First-principles data

Formula & Symmetry & Case & Functional & Remark & Result \\
\hline
cubic HfTiMoNi & F-43m, cubic & (110)-oriented surface, slab thickness = 4.4 Å & DFT (r2SCAN) & - & surface energy 2.11 J/m2 \\
In3GaAl4P8 & P3m1 & neutral Ga-on-In antisite (site 1 of 3), 48-atom cell & DFT (LDA) & - & calculated widest gap near the Fermi level 0.845 eV; calculated gap between filled and empty levels 0.845 eV \\
ilmenite NiTiO3 & - & Ge atom occupying a Ni lattice site (GeNi), 1 out of 8 & DFT (r2SCAN) & not the ground state & calculated widest gap near the Fermi level 1.762 eV; calculated gap between filled and empty levels 0.000 eV \\
cubic Ta6PdPt & Pm-3, cubic & - & DFT (PBEsol) & - & formation energy -0.30 eV/atom \\
monoclinic CrTeSe4 & P2/m, monoclinic & - & r²SCAN+rVV10 & - & density of states within about 0.4 eV of the Fermi level 0.308 states/eV per atom; spin polarisation near the Fermi level 36.41 %; largest spin moment on one atom 2.931 μB \\
orthorhombic InGa4P4Sb & Imm2, orthorhombic & - & MS-B86bl & - & calculated smallest direct gap 0.314 eV \\
monoclinic Cr2Ag2SbS6 & C2/m, monoclinic & - & TM & doubtful: the gap is so narrow that the bands may be inverted & electron effective mass 0.47 m_e \\
CaMg2CdSe4 & I4/mmm & - & rMS-RPBEl & - & volume 23.5 Å³/atom \\
PtTiNb2S8 & P3m1 & Hf substituting for Nb (site 2 of 2), 1 in 8 & DFT (r2SCAN) & doubtful: it includes the strain energy of another functional's geometry & substitution energy -1.57 eV \\
rhombohedral BeCd4SSe4 & R3m, rhombohedral & - & r²SCAN+D3(BJ) & - & hole mass (harmonic mean over directions) 0.335 m_e \\
cubic ZnGaBi & F-43m, cubic & (110)-oriented surface, slab thickness = 18.6 Å & rev-vdW-DF2 & - & work function 4.23 eV \\
Ti4Ru2Ir & P-1 & - & DFT (PBEsol) & - & density of states within about 0.4 eV of the Fermi level 0.617 states/eV per atom; energy of mixing from Ti4Ir3 and Ti4Ru3 in the R-3 structure -37.01 meV/atom \\